WMoN2 (C2/m), +1% uniaxial strain along [010] by PBE (remark: doubtful: the average over energy may be far from the value at the Fermi level itself, and can even change the other way) → density of states within about 0.4 eV of the Fermi level 0.460 states/eV per atom
NiNb2S5 (Cmcm), -2.25% biaxial strain in the (010) plane, other dimensions held by LDA → density of states within about 0.4 eV of the Fermi level 0.299 states/eV per atom
Co3Pd (P-3m1), +3% uniaxial strain along [0001], other dimensions held by PBEsol → density of states within about 0.4 eV of the Fermi level 1.070 states/eV per atom, spin polarisation near the Fermi level -61.42 %, largest spin moment on one atom 1.935 μB, energy relative to the unstrained cell 12.01 meV/atom, uniaxial stress, positive in tension 10.62 GPa
Ni7Si4 (P-6m2), +0.5% biaxial strain in the (0001) plane by PBE → density of states within about 0.4 eV of the Fermi level 0.486 states/eV per atom
FeGeSi (Ima2), spins alternating (100) planes by PBE (remark: doubtful) → density of states within about 0.4 eV of the Fermi level 0.804 states/eV per atom
NbSeTe (P63mc) by PBE+D3(BJ) (remark: doubtful) → density of states within about 0.4 eV of the Fermi level 0.764 states/eV per atom
La2IrIn8 (P4/mmm) by r2SCAN → density of states within about 0.4 eV of the Fermi level 0.380 states/eV per atom
ZrTaF6 (I4/mmm) by PBEsol → density of states within about 0.4 eV of the Fermi level 0.733 states/eV per atom, elastic constant C11 140.9 GPa, elastic constant C12 151.8 GPa, elastic constant C13 21.27 GPa, elastic constant C33 270.4 GPa, elastic constant C44 -4.84 GPa
Nb5MoN6 (Amm2), +2% uniaxial strain along [010] by rev-vdW-DF2 → density of states within about 0.4 eV of the Fermi level 0.238 states/eV per atom
SnIn (Imma) by PBEsol (remark: doubtful: the k-mesh, or the interpolation on it, may be too coarse) → density of states within about 0.4 eV of the Fermi level 0.486 states/eV per atom, energy relative to the C2/m order 4.098 meV/atom
HfTi3N2 (Pmn2_1) by PBEsol → density of states within about 0.4 eV of the Fermi level 0.507 states/eV per atom
PtNi2GeSi2 (Pmm2), at 16 GPa by LDA → density of states within about 0.4 eV of the Fermi level 0.251 states/eV per atom